Simulation summary

crystal	symmetry	functional	result
tantalum antimonide Ta$_5$Sb$_4$	#87	r²SCAN	mass per unit volume 12.18 g/cm³; energy relative to competing phases -36 meV atom⁻¹; cohesive energy E$_c$ 5.76 eV atom⁻¹; DOS at the Fermi level 0.40 per eV per atom
MgBa$_2$AsP	#36	r²SCAN	mass per unit volume 4.25 g/cm³; energy relative to competing phases 8 meV atom⁻¹; cohesive energy E$_c$ 3.64 eV atom⁻¹
yttrium zirconium nitride Y$_2$ZrN$_3$	#164	r²SCAN	mass per unit volume 6.33 g/cm³; energy relative to competing phases 6 meV atom⁻¹; cohesive energy E$_c$ 6.69 eV atom⁻¹; DOS at the Fermi level 0.18 per eV per atom
terbium manganese silicide TbMnSi$_2$	#63	r²SCAN	mass per unit volume 6.66 g/cm³; energy relative to competing phases -8 meV atom⁻¹; DOS at the Fermi level 0.27 per eV per atom